First-principles data

Crystal & Space group & Case & Theory & Density of states within about 0.4 eV of the Fermi level [states/eV per atom] \\
\hline
MoReS$_{2}$Te$_{2}$ & Imm2, No. 44 & +1.2% biaxial strain in the (001) plane & r²SCAN+rVV10 & 0.422 \\